Calculated properties

We ran DFT (PBEsol) on chromium titanium hafnium nitride (CrTi2HfN4) in Cmmm (+1% strain applied along the [010] axis) and found that its density of states within about 0.2 eV of the Fermi level is 0.411 states/eV per atom, its spin polarisation near the Fermi level is -14.06 %, its largest spin moment on one atom is 1.489 μB, its energy relative to the unstrained cell is 1.608 meV/atom and its uniaxial stress, positive in tension is 5.355 GPa. We ran PET-OMat-S (machine-learned potential) on the Mn-Pt-Au compound MnPtAu2 in P4/mmm (remark: not the ground state) and found that its shear modulus (Hill average) is 46.65 GPa, its Young's modulus (Hill average) is 126.8 GPa, its elastic constant C11 is 197.4 GPa, its elastic constant C12 is 121.2 GPa, its elastic constant C13 is 132.9 GPa and its elastic constant C33 is 182.7 GPa. When molybdenum iron gallium carbide (MoFeGaC) in P-3m1 is calculated with DFT (r2SCAN), the transverse speed of sound in a polycrystal is 3.101 km/s and the elastic Debye temperature is 453.1 K. We ran r²SCAN+SOC on the Hg-Sn-Bi compound HgSnBi2 in P4/mmm (remark: doubtful: it includes the strain energy of another functional's geometry) and found that its energy relative to the Fm-3m order is -1.946 meV/atom. When the Ta-Mn-Co compound Ta5Mn4Co in P4/mmm is calculated with DFT (r2SCAN) (remark: doubtful: two programs disagree under PBEsol), the density of states within about 0.2 eV of the Fermi level is 0.279 states/eV per atom and the largest spin moment on one atom is 1.629 μB. We ran TASK on Al5PSb4 in I-4 (at 3 GPa) and found that its hole mass (harmonic mean over directions) is 0.296 m_e. When cesium hafnium oxide (Cs2HfO3) in Cmce is calculated with DFT (PBEsol), the static dielectric constant is 11.3. We ran PET-OMat-S+D3(BJ) (machine-learned potential) on Ba4I2PbSe in P2/m and found that its shear modulus (Hill average) is 10.42 GPa, its Young's modulus (Hill average) is 26.65 GPa, its Poisson's ratio (Hill average) is 0.278, its longitudinal speed of sound in a polycrystal is 2.541 km/s, its transverse speed of sound in a polycrystal is 1.408 km/s and its elastic Debye temperature is 133.3 K. When SnSi4O9 in C2 (at 1.5 GPa) is calculated with MGGAC, the calculated band gap is 3.55 eV. When the Mo-W-Al compound Mo4WAl in C2/m (-2% equibiaxial strain in (001)) is calculated with SevenNet-l3i5 (machine-learned potential), the volume is 15.6 Å³ per atom. We ran DFT (LDA) on lead zinc selenide (PbZnSe2) in I-42d and found that its volume is 24.4 Å³ per atom. We ran RPA@r²SCAN on tin selenide (SnSe) in F-43m (remark: doubtful: it includes the strain energy of another functional's geometry) and found that its formation energy is -0.05 eV per atom. Experiment gives SnSe (Pnma) a formation enthalpy of -94.1 kJ/mol, or -0.488 eV/atom (298 K). When the Fe-Pt-Ni compound Fe3PtNi4 in Pmmm is calculated with DFT (r2SCAN) (remark: doubtful: it includes the strain energy of another functional's geometry), the formation energy is -0.10 eV per atom. We ran DFT (PBEsol) on vanadium selenide (V3Se4) in P-1 (-0.75% strain applied along the [001] axis) and found that its longest distance from V to its first shell of neighbours is 2.783 Å and its mean transverse strain is 0.206 %. When BGaIn2P4 in Aem2 is calculated with hybrid DFT (HSE06), the energy relative to the Pmm2 order is -34.44 meV/atom. We ran RPA@r²SCAN on TiRhAgSn in F-43m and found that its formation energy is -0.38 eV per atom.